Simulation summary

Crystal	Symmetry	Case	Theory	Remark	Result
Ni6In2N	Fm-3m	neutral nitrogen vacancy (VN), simulation box of 36 atoms	mBEEF	doubtful: the average over energy may be far from the value at the Fermi level itself, and can even change the other way	DOS within ~0.4 eV of EF 0.599 states/eV per atom
Ba3Y4O9	R3	Pt substituting for Y (site 2 of 4), 1 in 8	vdW-DF-C09	-	M_tot per cell 1 Bohr magnetons; largest local spin magnetic moment μ_spin 0.446 Bohr magnetons
Hf4GeC2Bi	P-6m2	(11-20) facet, d_slab = 5.0 Å	DFT-r2SCAN	-	E_vac − EF 3.69 eV
BaSr	P-3m1	(10-10) facet, d_slab = 14.7 Å	DFT-r2SCAN	-	DOS within ~0.2 eV of EF 1.709 states/eV per atom
ScNi2Au	P4/mmm	neutral gold vacancy (VAu), simulation box of 32 atoms	M06-SX	doubtful	DOS within ~0.4 eV of EF 0.074 states/eV per atom
Hf3RhCu2Al3	P31m	zinc-for-aluminum substitution (ZnAl), site fraction 1/9	DFT-HSE06	-	ΔE_sub 0.94 eV
IrRu3O8	Immm	-	DFT-PBEsol	-	volume 10.3 Å³/atom
ZnSeO3 (zinc selenite)	Pnma	-	DSH	-	computed largest energy gap near the Fermi level 6.223 eV; computed energy gap between occupied and unoccupied states 6.223 eV
MgSc4Ag5	P4/mmm	yttrium-for-scandium substitution (YSc) (site 2 of 2), site fraction 1/16	r2SCAN+D3(BJ)	-	DOS within ~0.4 eV of EF 0.743 states/eV per atom
Mn2Bi3	-	(0001)-oriented film, thickness ≈ 9 Å	DFT-HSE06	-	computed Eg 0.00 eV
Y2CN2O2	P-3m1	-	DFT-r2SCAN	-	unit cell dimension a 3.708 angstrom; cell length c 8.180 angstrom
Mo2W3Al	Cm	-	SevenNet-0 (machine-learned potential)	-	enthalpy of formation -0.09 eV per atom